{"compound": "Pt3Si on top of SiGe(110)", "method": "r2SCAN with HSE06 band edges", "n-type Schottky barrier [eV]": 0.82, "p-type Schottky barrier [eV]": 0.22}
{"compound": "Ca5P3O12F(11-20) on SnO2(110)", "method": "r2SCAN+rVV10", "work of separation W_sep [J m⁻²]": 1.52, "shortest interfacial contact distance [Å]": 2.03, "interface dipole [eV]": -2.45}
{"compound": "Fd-3m C(111) on I4/mmm Ba3In2O6(001)", "method": "r2SCAN+rVV10", "shortest interfacial contact distance [Å]": 1.43}
{"compound": "Al2TiO5(010)/MgTi2O5(001) heterojunction", "method": "r2SCAN+rVV10 with HSE06 band edges", "valence band discontinuity ΔEv (positive if higher in the film) [eV]": -0.41, "conduction band discontinuity ΔEc (positive if higher in the film) [eV]": -0.14}
{"compound": "SrIn2O4(001)/SiGe(110) heterojunction", "method": "r2SCAN+rVV10 with HSE06 band edges", "valence band discontinuity ΔEv (positive if higher in the film) [eV]": -2.60, "conduction band discontinuity ΔEc (positive if higher in the film) [eV]": -0.12}
{"compound": "hexagonal BN(0001) on InP(110)", "method": "r2SCAN+rVV10", "work of separation W_sep [J m⁻²]": 0.26, "shortest interfacial contact distance [Å]": 3.35, "interface dipole [eV]": -0.30}
{"compound": "hydrogen interstitial at the TiN(001)/Si(001) interface", "system": "0.67×10¹⁴/cm²", "method": "r²SCAN", "remark": "an idealized interface; this method failed its lab check", "Schottky barrier height change for electrons relative to the clean interface [eV]": -0.02}
{"compound": "Y on InAlP2(110)", "method": "r²SCAN", "interfacial energy γ [J m⁻²]": -2.89}